DFT results

## PdAlO2 (space group R-3m)
r²SCAN, for the best-conducting or the mean polarisation results
photon energy for an interband contribution of 1 to the imaginary permittivity (light polarized along the best-conducting direction or polarization-averaged): 0.54 eV
energy of the lowest-lying plasmon mode for the most conducting or the mean polarization: 3.23 eV

## Li₂Sc₃O₅ (space group C2/m)
r²SCAN, for the best-conducting or the mean polarisation results
photon energy for an interband contribution of 1 to the imaginary permittivity (light polarized along the best-conducting direction or polarization-averaged): 5.45 eV
energy of the lowest-lying plasmon mode for the most conducting or the mean polarization: 2.15 eV

## KCuP (space group P6₃/mmc)
r²SCAN+rVV10, for the best-conducting or the mean polarisation results
photon energy for an interband contribution of 1 to the imaginary permittivity (light polarized along the best-conducting direction or polarization-averaged): 0.74 eV
energy of the lowest-lying plasmon mode for the most conducting or the mean polarization: 2.24 eV

## ScHg4H3 (space group P3m1)
r²SCAN+rVV10, for the best-conducting or the mean polarisation results
photon energy for an interband contribution of 1 to the imaginary permittivity (light polarized along the best-conducting direction or polarization-averaged): 0.31 eV

## Hg₂InNbF₆ (space group R3)
r²SCAN+rVV10, for the best-conducting or the mean polarisation results
photon energy for an interband contribution of 1 to the imaginary permittivity (light polarized along the best-conducting direction or polarization-averaged): 0.53 eV
energy of the lowest-lying plasmon mode for the most conducting or the mean polarization: 4.65 eV

## BaThPd₂P₂ (space group P6₃/mmc)
r²SCAN, for the best-conducting or the mean polarisation results
photon energy for an interband contribution of 1 to the imaginary permittivity (light polarized along the best-conducting direction or polarization-averaged): 0.40 eV

## OsIrBeB₂ (space group P4/nmm), wavelength: 633, thickness: 10
r²SCAN, for the best-conducting or the mean polarisation results
photon energy for an interband contribution of 1 to the imaginary permittivity (light polarized along the best-conducting direction or polarization-averaged): 0.45 eV

## Sr₂Cu₃O₅ (space group Cmmm)
r²SCAN, for the best-conducting or the mean polarisation results
photon energy for an interband contribution of 1 to the imaginary permittivity (light polarized along the best-conducting direction or polarization-averaged): 1.87 eV
energy of the lowest-lying plasmon mode for the most conducting or the mean polarization: 2.86 eV

## K₄B₃N₃ (space group P321)
r²SCAN, for the best-conducting or the mean polarisation results
photon energy for an interband contribution of 1 to the imaginary permittivity (light polarized along the best-conducting direction or polarization-averaged): 5.38 eV
energy of the lowest-lying plasmon mode for the most conducting or the mean polarization: 2.88 eV

## Rb₂PdH₃ (space group Immm)
r²SCAN+rVV10, for the best-conducting or the mean polarisation results
photon energy for an interband contribution of 1 to the imaginary permittivity (light polarized along the best-conducting direction or polarization-averaged): 0.85 eV
energy of the lowest-lying plasmon mode for the most conducting or the mean polarization: 3.51 eV

## Ca₃InS₄ (space group I4/mmm)
r²SCAN+rVV10, for the best-conducting or the mean polarisation results
photon energy for an interband contribution of 1 to the imaginary permittivity (light polarized along the best-conducting direction or polarization-averaged): 2.57 eV
energy of the lowest-lying plasmon mode for the most conducting or the mean polarization: 1.47 eV

## NaLi₂Cu₂P₂ (space group P6₃mc)
r²SCAN, for the best-conducting or the mean polarisation results
photon energy for an interband contribution of 1 to the imaginary permittivity (light polarized along the best-conducting direction or polarization-averaged): 0.43 eV
energy of the lowest-lying plasmon mode for the most conducting or the mean polarization: 1.83 eV

## LiN (space group Immm)
r²SCAN, for the best-conducting or the mean polarisation results
photon energy for an interband contribution of 1 to the imaginary permittivity (light polarized along the best-conducting direction or polarization-averaged): 0.55 eV
energy of the lowest-lying plasmon mode for the most conducting or the mean polarization: 4.15 eV

## 1T-hafnium ditelluride (space group P3̄m1)
r²SCAN+rVV10, for the best-conducting or the mean polarisation results
photon energy for an interband contribution of 1 to the imaginary permittivity (light polarized along the best-conducting direction or polarization-averaged): 0.86 eV

## K8OF3 (space group R-3m)
r²SCAN+rVV10, for the best-conducting or the mean polarisation results
photon energy for an interband contribution of 1 to the imaginary permittivity (light polarized along the best-conducting direction or polarization-averaged): 9.54 eV
energy of the lowest-lying plasmon mode for the most conducting or the mean polarization: 2.11 eV

## SrGaSi (space group P6̄m2)
r²SCAN, for the best-conducting or the mean polarisation results
photon energy for an interband contribution of 1 to the imaginary permittivity (light polarized along the best-conducting direction or polarization-averaged): 0.75 eV
energy of the lowest-lying plasmon mode for the most conducting or the mean polarization: 12.80 eV